Formula & Space group & Functional & Result \\
\hline
RhRuCaAs$_2$ & I-4m2 & r²SCAN & formation energy from the elements -0.81 eV per atom \\
Cs3Al2Bi3 & P21/m & r²SCAN+rVV10 & VBM-referenced center of mass of the occupied Bi 6p partial DOS -1.57 eV \\
ytterbium(II) fluoride & P4$_2$/mnm & HSE06 & calculated bandgap 1.41 eV \\
Y2MgCo2 & Immm & r²SCAN & formation energy from the elements -0.06 eV per atom \\
SbO$_2$F & Cc & r²SCAN & band gap pressure coefficient 64.5 meV/GPa; calculated slope of E$_g$ versus the natural logarithm of volume -4.30 eV; incompressibility K 66.7 GPa \\
Pd$_5$Se$_2$ & C2/c & r²SCAN & formation energy from the elements -0.20 eV per atom \\
Pb$_3$FeZr$_5$ & P6$_3$/mcm & r²SCAN & rigidity modulus 61.4 GPa; elastic modulus 154 GPa; Poisson's ratio σ 0.26; ρ 9.52 g/cm^3; incompressibility K 106 GPa; universal anisotropy index A^U 0.03 \\
InTaIr$_2$ & P4/mmm & r²SCAN & number of electrons in occupied 5p states per In atom 2.2; normalized first moment of the occupied In 5p projected density of states about E$_F$ -4.70 eV \\
Sr2Co3O8 & P-1 & HSE06 & size of the largest magnetic moment inside any cobalt atomic sphere 0.93 μ_B; size of the largest magnetic moment inside any oxygen atomic sphere 0.12 μ_B \\
C$_{15}$H$_{12}$ClF$_2$N$_3$O$_3$ & P-1 & r²SCAN+rVV10 shifted to the HSE06 gap & n (λ = 589 nm, E at 41° to a) 1.57; principal refractive index at 589 nm (axis inclined 26° to c) 2.09; 589 nm refractive index along an indicatrix axis inclined at 46° to b 2.26 \\
CuMn$_2$As$_2$O$_8$ & P-1 & r²SCAN+U & C24 10.4 GPa; C25 13.2 GPa; C26 -14.6 GPa; C34 21.9 GPa; C35 20.0 GPa; C36 -6.9 GPa \\
AuAsO$_2$ & C2 & r²SCAN+rVV10 shifted to the HSE06 gap & refractive index along the b axis at 589 nm 2.08; refractive index at 589 nm nearly normal to the bc plane 2.38; principal refractive index at 589 nm (axis inclined 6° to c) 3.08 \\
Sc$_2$MnCoO$_6$ & P2$_1$/c & r²SCAN+U & effective mass of electrons 3.20 m0 \\
K2NaPaTe4 & P2/m & r²SCAN+rVV10 & formation energy relative to the convex hull 19 meV atom⁻¹; cohesive energy per atom 3.66 eV per atom; ρ 4.89 g/cm^3; formation energy E$_f$ calculated with spin–orbit coupling (SOC) -1.188 eV per atom \\
C$_5$H$_5$O$_3$N & P-1 & r²SCAN+rVV10 & valence-band separation E$_{v1}$ − E$_{v2}$ 0.03 eV \\
ScTa2C3 & Immm & r²SCAN & L* (CIELAB colour) 65; colour parameter a* -4; b* value -4; CIELAB chroma C* 6 \\
Zn$_2$Ir$_4$FeTi & P4/mmm & r²SCAN & cell volume per atom 13.8 Å^3/atom \\
Sr2CuRhO5 & Cmc21 & r²SCAN shifted to the HSE06 gap & real part of the refractive index for E ∥ a at 589 nm 2.01; refractive index along the b axis at 589 nm 2.41; n (E ∥ c, λ = 589 nm) 2.56 \\
Mn$_8$Ca$_7$SrO$_{23}$ & Pm & HSE06 & size of the largest magnetic moment inside any manganese atomic sphere 2.94 μ_B \\
FrCaBiCl6 & P312 & r²SCAN shifted to the HSE06 gap with spin–orbit coupling & static refractive index n(0) 1.76; high-frequency dielectric constant 3.09; index of refraction at 589 nm 1.81; birefringence in the long-wavelength limit 0.010; birefringence Δn at 589 nm 0.012; Abbe coefficient 17 \\
CdBF$_4$Br & C2/m & r²SCAN+rVV10 & hole mass 3° off the c-axis 2.1 m0; m*$_h$,b 19 m0; hole eff. mass (3° from bc-plane normal) 29 m0 \\
C$_{12}$H$_6$Br$_4$ & C2/c & r²SCAN+rVV10 & electron effective mass along c 0.87 m0; electron effective mass along the b axis 2.0 m0; m$_e$* (⊥ bc) 39 m0 \\
TmAsS & Pnma & r²SCAN & reflectivity at 450 nm 35 %; reflectivity at 550 nm 47 %; reflectivity at 633 nm 50 %; reflectivity at 650 nm 51 % \\
Ta2VB2 & P4/mbm & r²SCAN & resistivity × MFP, worst axis 16.6 ×10⁻¹⁶ Ω m² \\